Task: estimate the HSE06 result for a defect pair of a Ca-on-Ga substitution and a Si-on-Ga substitution (Ca_Ga–Si_Ga) in beta-gallium oxide (No. 12) (charge +1, spin 1/2, on the Ga site with 4 O at a mean 1.84 Å and the Ga site with 6 O at a mean 2.00 Å, about C1 symmetry, nucleus: Ca with 6 O at 2.18 to 2.32 Å, part of the defect, 2.32 Å from the atom with the most spin).
Answer: quadrupole coupling eQVzz/h of ⁴³Ca -3.12 MHz, field-gradient asymmetry η 0.51, net spin on the atom (in its Voronoi cell) -0.002 electrons, net s spin on the atom (in its PAW sphere) -0.001 electrons and net d spin on the atom (in its PAW sphere) -0.001 electrons

Q: What does LAK ΔSCF on r2SCAN geometries give for an O atom (bonded to 1 Hf at 1.97 Å and 2 Mo at 2.03 to 2.09 Å; 3.4 Å from the defect's centre; 1.3 Å outside the electrode's outer plane) at Y on Hf's site (3.0 Å into the monoclinic HfO2(010) from the electrode's outer plane) in a stack of Mo(110)/m-HfO2(010)/Mo(110) stack with 5.6 extra O atoms per nm² (remark: atoms' shifts narrowly missed their lab check; one small model of the interface; atoms move off their sites; the oxide's binding energies are probably too high)?
A: The core-level O 1s binding energy (from the Fermi level, calibrated to one measured line) is 530.74 eV.

Task: estimate the LAK on r2SCAN geometries result for a Ga atom (bonded to 4 O; 3.69 Å from the defect) at an O vacancy (charge +2; the missing O was bonded to 1 In and 2 Ga; nearest metals Ga at 2.1 Å, Ga at 2.2 Å, In at 2.9 Å, In at 3.3 Å and Ga at 3.4 Å) in a-InGaO (In:Ga = 1:2) (remark: such values missed their lab check; a learned potential made the glass).
Answer: quadrupole coupling C_Q of ⁷¹Ga 16.0 MHz

Task: estimate the r2SCAN result for a defect pair of a P-on-Si substitution and a P-on-Si substitution (P_Si–P_Si) in α-quartz silica (No. 154) (total magnetization (μB): 1 for q = -1, 0 for q = -2, metastable minimum for q = -2) (remark: one charge is never the lowest (negative U); it has rearranged away from the named sites; this method missed its lab check).
Answer: transition level above valence band (-1/-2) 5.69 eV and transition level below conduction band (-1/-2) 0.92 eV

Task: estimate the r2SCAN+rVV10 result for the removal of one surface atom as H2O(g) on initially adsorbate-free monoclinic HfO2(001) (restructured, HBr uptake of 8.5 molecules nm⁻²) (1.05 nm² supercell) (remark: not checked against measurements; a rebuilt layer, which a real surface needn't reach; an upper bound).
Answer: removal energy (at the easiest site found, with any ligands taken from the surface) 1.58 eV

Q: What does rev-vdW-DF2 give for H2O2* → 2 OH* on Pt(111)?
A: The O-O distance in the transition state (breaking bond) is 1.57 Å, the magnitude of the transition state's imaginary frequency (rigid slab) is 317 cm-1, the net Bader charge on the adsorbate in the transition state is 0.03 e and the zero-point correction to the forward barrier is -0.03 eV.

Q: What does PBEsol give for the band of the Si-N stretch of NH2 bonded to Si (mixed with the motion of the slab's own bonds; 3 modes per cell) at the reacting site after the step N-H* + SiMe3(NMe2) → N-SiMe2(NMe2)* + CH4 on β-Si3N4(0001) with 6.0 NH2 and 6.0 NH per nm² (1.5 nm² cell) (remark: not checked against measurements; the product may have lower forms; rough, from few k-points)?
A: The infrared intensity (per cell, summed over both in-plane directions) is 330 km/mol.

Task: estimate the LAK ΔSCF on r2SCAN geometries result for a Ga atom (neighbours O at 1.85, 1.89 and 1.93 Å; H at 1.55 Å; nearest metal Ga at 3.06 Å; 1.55 Å from the defect) at interstitial H (charge -1; as H on metal; nearest metals Ga at 1.6 Å, Ga at 2.9 Å, In at 3.4 Å, In at 3.4 Å and Ga at 3.5 Å) in a-InGaO (In:Ga = 1:5) (remark: not checked against measurements; a learned potential made the glass; usually not the lowest form at this charge; without the cell's charged background, about 0.2 eV higher per unit of positive charge).
Answer: core-level Ga 2p binding-energy shift (relative to its element's mean in the defect-free film) -0.27 eV